Calculated properties

formula  space group  case  theory  remark  result
the reaction Ru(PhEt)(chd)* → Ru(cyclo[CH2CHCHCHCHCH])(PhEt)* + H* on Ru(10-15) precovered with 1.2 PhEt per nm²  -  1.69 nm² cell, PhEt: ethylbenzene, chd: 1,3-cyclohexadiene  rev-vdW-DF2  this method missed its lab check on clean surfaces' barriers  E_TS − E(gas-phase reactant) -4.94 eV; difference in gas-referenced transition-state energy between the covered and clean surfaces (covered − clean) 0.31 eV
GaN(0001) with an overlayer of Al2O3  -  O vacancy with added 2 H (charge +2; 0.9 Å into the amorphous Al2O3 from the interface at the Ga face (0001) of GaN; nearest its centre are H at 1.0 Å, H at 1.8 Å and Al at 1.8 Å) in a stack  PBEsol on HSE06 geometries  atoms' shifts narrowly missed their lab check; one small model of the interface; the glass has partly ordered  defect-induced O 1s BE shift in the initial-state approximation (one atom, 4.5 Å from the defect center) 0.62 eV
(0001)-oriented α-Al2O3 with its surface hydroxylated to 15.3 bridging OH per nm²  -  C atom (in C10H14IrO4; bonded to H and 2 C; C-C 1.40 to 1.42 Å) of the adsorbed product of the step O-H* + Ir(acac)3 → O-Ir(acac)2* + Hacac, coverage 0.73 per nm²  HSE06 ΔSCF on r²SCAN+rVV10 geometries  not checked against measurements; the product may have lower forms  core-level C 1s binding-energy shift (relative to C bonded to H and 2 C in gaseous Ir(acac)3) -1.61 eV
solid C15H39N4SbSi3 (SMILES C[Si](C)(C)[N]1CCN2CC[N]([Si](C)(C)C)[Sb]1[N]([Si](C)(C)C)CC2)  -  molecular crystal, space group R-3, 2 formula units per primitive cell  rev-vdW-DF2  -  density 1.404 g/cm³; lattice constant a 16.061 Å; lattice constant c 15.295 Å; lowest Γ-point optical phonon wavenumber 37 cm^-1
amorphous In-Zn mixed oxide with a molar In-to-Zn ratio of 1:5  -  O atom (bonded to 4 Zn; 3.93 Å from the defect) at interstitial H (charge -1; as a hydroxyl; nearest metals Zn at 2.4 Å, Zn at 2.6 Å, Zn at 2.7 Å, Zn at 2.9 Å and Zn at 3.0 Å)  r²SCAN  such values missed their lab check; a learned potential made the glass; it may ionize in a larger cell; metals trap two of the electrons, and in HSE06 such forms are almost never as stable as charge +1  ¹⁷O NMR quadrupolar coupling parameter C_Q -1.88 MHz; asymmetry parameter η of the electric field gradient tensor 0.41
HCHO(ads) → HCO(ads) + H(ads) on the Rh(100) surface  -  -  rev-vdW-DF2  -  breaking C-H bond distance at the TS 1.50 angstrom; ν‡ (magnitude of the imaginary frequency, fixed slab) 720 cm^-1; q_Bader(ads) at the TS -0.51 e; ZPE difference between transition state and initial state -0.09 eV
atomically adsorbed chlorine on Br-covered NbSi2(10-12) (Si-terminated, initial Br coverage 6.5 per nm²)  -  1.53 nm² cell  RPBE//rev-vdW-DF2  the same calculation in rev-vdW-DF2 missed its lab check on clean surfaces; the surface itself rearranges  chemisorption or physisorption energy (negative if bound) -2.32 eV; coverage-induced change in adsorption energy from the clean surface (positive if weaker) 0.90 eV
clean hexagonal La2O3(0001)  -  ordered monolayer of the thiol C12H26S (R-SH → RS* + H*, R = dodecyl, H* on a surface anion), 2.99 molecules per nm², 2 per cell  optB88-vdW on rev-vdW-DF2 geometries  not checked against measurements; includes a rearrangement of the surface  reaction energy per molecule relative to the uncoated surface and gas-phase molecules (negative = favorable) -2.35 eV
β-Ga2O3  -  beryllium–vacancy defect pair (Be_Ga–V_O), on the Ga site with 4 O neighbours at a mean 1.84 Å and the O site with 3 Ga neighbours at a mean 1.91 Å, net spin 1 μB at charge 0 and 0 μB at charge -1, in a metastable form at charge -1  DD-r²SCAN  one charge is never the lowest (negative U)  acceptor level (0/−1) above E_v 4.60 eV; acceptor level (0/−1) below E_c 0.94 eV
In_Hf near the a-HfO2/a-In2O3 interface  -  1.3 Å into the amorphous HfO2 from interface 1, at a site bonded to 6 O  TASK  one site in one model; involves a charge at which the stack's own anions bond to each other; not converged with the cell's size; the same calculation in HSE06 missed its lab check  disproportionation energy U_eff for 2 D^q → D^(q+1) + D^(q−1), q = 0 -0.54 eV
Pd(100) with one top-layer Pd atom replaced by Sc  -  -  rev-vdW-DF2  this method missed its lab check on pure metals  substitutional energy of Sc at the Pd site (μ_Sc and μ_Pd from the pure solids) -3.48 eV; seg. energy (ref. like site at depth 3.9 Å, negative favors this site) 0.28 eV
LiF  Fm-3m  (211) surface, 15.5 Å slab, with a stepped cut in a cell of 5.64 × 6.91 Å, for the Li atom 0.79 Å below the outermost atom  r²SCAN  the clean faces are a reconstruction, which may need heat to form  Bader effective charge Q 0.91 e; closest Li-F contact 1.836 angstrom
gaseous ZrMe  -  name: methylzirconium  G0W0@ωB97X-D3(BJ)//ωB97X-D3(BJ)  not checked against measurements; a ground state's spin is unsure  ionisation energy of occupied level 7, counted from the highest, degenerate levels grouped 36.7 eV; ionisation energy of occupied level 8, counted from the highest, degenerate levels grouped 37.6 eV
zinc-blende AlAs  F-43m  Ca migration by the interstitial mechanism, path: the lowest for long-range travel, charge +2  r²SCAN  not checked against measurements  migration energy E_m at ΔV/V_0 = -1.5% (hydrostatic) 1.551 eV; migration energy E_m at ΔV/V_0 = +1.5% (hydrostatic) 1.451 eV; migration energy at -2% biaxial strain in the (001) plane for the most favorable orientation 1.558 eV; migration energy at +2% biaxial strain in the (001) plane for the most favorable orientation 1.419 eV; activation energy for migration in the most favorable orientation, uniaxially stressed along [110] to -1% strain 1.469 eV; activation energy for migration in the most favorable orientation, uniaxially stressed along [110] to +1% strain 1.436 eV
polar orthorhombic (Pca21) Hf0.5Zr0.5O2 with Ag on 6.25% of the cation sites and compensating vacancies on 4.69% of the O sites  -  stress-free, one quasi-random Hf15Zr15Ag2O61 cell, single domain, axis 1 the long one and 3 along the polarization as counted from fluorite  r²SCAN  not checked against measurements  e31 0.22 C/m2; e32 -1.38 C/m2; e15 0.22 C/m2; e24 0.85 C/m2
NH2- and H-covered AlN(10-10), each outermost Al bearing one NH2 and each outermost N one H  -  reaction N-H* + SiCl4 → N-SiCl3* + HCl (first ligand exchange), 0.93 nm² cell  HSE06-D3(BJ)//r²SCAN+rVV10  r2SCAN+rVV10 missed its lab check on barriers; the saddle may be that of another motion  activation barrier relative to the adsorbed state 0.54 eV; E_TS relative to separated reactants -0.70 eV; activation energy of the reverse reaction starting from an intermediate 0.56 eV; overall reaction barrier, maximum energy rise from any state to a subsequent state, including product desorption 0.84 eV
rock-salt MgO  -  lead dopant on a magnesium site (Pb_Mg), net spin 0 μB at charge +2 and 1 μB at charge +1  r²SCAN  such values missed their lab check  0 K emission peak width (FWHM) for capture of a CBM electron by the +2 charge state 0.82 eV
aqueous ligand substitution [Ce(H2O)8]³⁺ + C2H6O2 → [Ce(C2H6O2)(H2O)6]³⁺ + 2 H2O  -  ligand, in any protonation state: ethylene glycol  PBE0-D3(BJ)/SMD//B3LYP-D4 with no outer waters  the same calculation in ωB97M-V/SMD missed its lab check; the method's mean absolute error on like measurements is 10.0 log units  log10 of the complex formation constant at 25 °C -0.1
baddeleyite-type HfO2  -  magnesium–tantalum defect pair (Mg_Hf–Ta_Hf), charge 0, spin 1/2, about C1 symmetry  r²SCAN on HSE06 geometries  this charge is never the stable one  integrated spin density summed over all Hf sites -0.03 electrons; integrated spin density summed over all Mg sites 0.00 electrons; integrated spin density summed over all O sites 1.04 electrons; integrated spin density summed over all Ta sites 0.00 electrons
amorphous Si3N4 with 4.3 NH2 and 4.3 NH per nm²  -  band of the rock of CH3 bonded to Si (mixed with the antisymmetric Si-N stretch of N bonded to three Si; skeletal bend at Si bonded to three C and N; the 2nd highest in wavenumber of 4 such; one mode per cell) at the reacting site after the step N-H* + SiMe3(NMe2) → N-SiMe3* + HNMe2, 1.2 nm² cell  r²SCAN+rVV10  not checked against measurements; one small patch, and a learned potential made the glass; the product may have lower forms  IR intensity per cell with the field normal to the surface 0.8 km/mol
Ge(100)(2×1) with two H atoms per dimer (one on each Ge)  -  etch step (*Ge)2(*GeH)GeBr + HBr(g) → (*Ge)2GeBr2 + *GeH2 (HBr breaking the Ge-Ge dimer bond), 1.28 nm² cell  r²SCAN+rVV10  not checked against measurements  energy of adsorption before reaction (negative = favourable) -0.25 eV; reaction energy ΔE_r (product relative to isolated reactants) -0.06 eV; relative energy of the product at the best site found (separated reactants as zero) -0.46 eV
amorphous In-Ga mixed oxide with a molar In-to-Ga ratio of 1:1  -  In atom (with a share of the trapped electrons; neighbours O at 2.02, 2.09 and 2.23 Å; nearest metal Ga at 2.69 Å; 1.57 Å from the defect) at an O vacancy holding one H (charge -1; as H on metal; the missing O was bonded to 3 In and 1 Ga; nearest metals In at 1.6 Å, Ga at 1.7 Å, In at 2.4 Å, In at 2.4 Å and Ga at 3.6 Å)  r²SCAN  not checked against measurements; a learned potential made the glass; metals trap two of the electrons, and in HSE06 such forms are almost never as stable as charge +1; without the cell's charged background, about 0.2 eV higher per unit of positive charge; with the core hole its sign may differ  In 1s binding energy shift without final-state effects, relative to the In average in the defect-free film 0.38 eV; defect-induced initial-state shift in the In 1s binding energy of the same atom 0.17 eV
clean Si0.5Ge0.5(100)-p(2×2) surface with buckled dimers  -  one impact of a neutral 35 eV Ar atom, incident along the normal, aimed at a point 0.1 Å from the highest atom, which is Ge, on a line that passes 0.09 Å from Ge at the top and 1.84 Å from Ge 1.7 Å below the top, slab at 0 K, at the moment of the greatest force on the projectile  r²SCAN  not checked against measurements; one trajectory, not a mean  potential energy with respect to the substrate at rest and the projectile at infinite separation 22.23 eV
Sc/W co-substituted Pca2₁ Hf0.5Zr0.5O2 (Sc on 12.5% of cation sites, W on 6.25% of cation sites)  -  stress-free, one quasi-random Hf13Zr13Sc4W2O64 cell, uniform polarization reversal through the tetragonal structure  GGA-PBEsol  the same calculation in r2SCAN+rVV10 missed its lab check; the tetragonal structure is distorted; real films switch at far lower fields  forward-switching intrinsic E_c, from the steepest gradient of the energy–polarization path 13.1 MV/cm; intrinsic coercive field from the maximum slope of the switching path, backward 10.4 MV/cm
bare Si(001)-2×1  -  reaction B(CH3)3(g) → B(CH3)2* + CH3* (dissociative adsorption; the two halves go to the two atoms of one dimer) at whichever two nearby dimer atoms give the lowest path (bare Si and bare Si), 2.36 nm² cell  RPBE//r²SCAN+rVV10  not checked against measurements  pre-reaction adsorption energy (negative = energetically favorable) 0.12 eV; ΔE_rxn (separated reactants → product) -1.33 eV
first transition state in the aqueous oxidation of the Ge-Ge bond of Ge(OGeH3)3-GeH3 (a cluster model of germanium under its native oxide) by HO2⁻  -  3 further explicit waters, etchant at 1 mol/L, multistep oxidation; at this point: Ge-O forms  B3LYP-D4/C-PCM  -  r(Ge–Ge_leaving) 2.422 angstrom; modulus of the imaginary frequency ω_i 47 cm^-1; Ge···O distance for the bond being formed 2.645 angstrom; angle between the incoming and leaving groups at the reaction center 75 deg
crystalline NiF2  P42/mnm  etch reaction NiF2(s) + 2 C2H6(g) → Ni(C2H5)2(g) + 2 HF(g)  ωB97M-V//r²SCAN+rVV10  only r2SCAN+rVV10 has a lab check's verdict  overall energy of reaction per atom etched 5.79 eV
B4 ZnO  -  nitrogen–lithium defect pair (N_O–Li_i), charge +1, spin 1/2, about Cs symmetry, nucleus: O with 4 Zn at 1.93 to 2.00 Å, 3.14 Å from the atom with the most spin  HSE  -  smallest-magnitude principal value of the ¹⁷O hyperfine tensor -5.11 MHz; oxygen-17 hyperfine interaction tensor eigenvalue with the middle absolute value -5.13 MHz; principal component of A(¹⁷O) with the largest absolute value -24.8 MHz; core correction A_1c to the ¹⁷O Fermi-contact hyperfine coupling 5.46 MHz
reaction of the OH⁻ anion with SiF3–OSi(OH)3 (model compound for SiO2) that cleaves the Si–O linkage in water  -  no further explicit waters, etchant at 1 mol/L, associative path  LC-ωPBE-D3(BJ)/SMD//B3LYP-D4  this method missed its lab check; the change with temperature is unreliable; with so few waters the barrier may be far off  log10 of the pseudo-first-order Eyring rate constant per bond in s⁻¹ at 80 °C and 1 mol/L etchant -0.7
Ta2N  P-31m  Ge migration by the interstitial mechanism  optB86b-vdW on r²SCAN geometries  not checked against measurements; a lower, disordered structure isn't counted  migration energy in the (001) plane 1.66 eV; 3D migration barrier 2.38 eV; solution energy at the highest saddle point, relative to bulk Ge 6.80 eV; energy of the true interstitial relative to the lowest-energy configuration, in which it occupies a host site 0.43 eV; E_m for the direct interstitial mechanism, solute never residing on a host site 1.23 eV
α-cristobalite SiO2(101) with 4.9 single silanols per nm²  -  N atom (in C4H13HfN2O; bonded to 2 C and Hf; one of 2 alike) of the adsorbed product of the step O-Hf(C5H5)(NMe2)2* + H2O → O-Hf(NMe2)2(OH)* + CpH (earlier: HfCp(NMe2)3 binds at O-H and loses NMe2 as HNMe2), coverage 0.61 per nm²  r²SCAN ΔSCF on r²SCAN+rVV10 geometries  not checked against measurements; the product may have lower forms  N 1s core-level shift (CLS) vs. N bonded to 2 C and Hf in gas-phase CpHf(NMe2)3, averaged over 3 such atoms 0.69 eV; initial-state part of the N 1s shift relative to N bonded to 2 C and Hf in gaseous HfCp(NMe2)3, a mean over 3 such atoms 1.04 eV; final-state (screening) part of the N 1s shift relative to N bonded to 2 C and Hf in gaseous HfCp(NMe2)3, a mean over 3 such atoms -0.35 eV
MoP  P-6m2  free-standing 1.12 nm thick (10-10) film, 8 atomic layers, unlike faces with the top one P-terminated, with 9.7 O atoms/nm² adsorbed in an ordered layer on the top face  RPBE on rescaled r²SCAN geometries  -  N(E_F) per atom of the conductor 0.489 states/(eV atom)